Calculated properties

- tetragonal Tl₄Fe₃Cl₁₂ in I4/mmm: r2SCAN+U+rVV10 mass density 4.97 g/cm3, E_hull (compound itself excluded from the hull) 11 meV/atom
- hexagonal Th₆PaRu₃ in P6₃mc: DFT-LDA mass density 12.93 g/cm3, Fermi-level density of states 1.13 per eV per atom